DFT results

Calculations on rubidium sodium phosphide (Rb2NaP) [P63/mmc] (biaxial ε∥ = -1.5%, (0001) plane) with PBEsol yield a calculated VBM–CBM gap of 0.32 eV.